| Formula | Symmetry | Theory | Remark | Mixing enthalpy with respect to I4/mmm Cs2NaLaCl6 and I4/mmm Cs2NaLaBr6 [meV/atom] |
|---|---|---|---|---|
| LaNaCs2Br4Cl2 | I4/mmm, tetragonal | SevenNet-l3i5+D3(BJ) (machine-learned potential) | doubtful: the cell and its end members may not have kept one structure | 1.011 |